At the r²SCAN level, La in the symmetric tilt Σ3(111)/[1-10] GB of fcc Cu (substituting for Cu on the boundary plane, one solute atom per 0.66 nm²) (remark: this method missed its lab check) shows a dopant or impurity segregation energy, bulk Cu substitutional site as zero (negative if trapped) of 0.17 eV.